Simulation summary

InGaZnO4 in the amorphous phase, O atom (bonded to 3 In and 1 Ga; 3.47 Å from the defect) at interstitial H (charge +1; as a hydroxyl; nearest metals Ga at 2.3 Å, In at 2.6 Å, Ga at 2.6 Å, Zn at 2.7 Å and Ga at 2.9 Å) by HSE06 on r2SCAN geometries (remark: such values missed their lab check; a learned potential made the glass) -> C_Q(¹⁷O) -1.75 MHz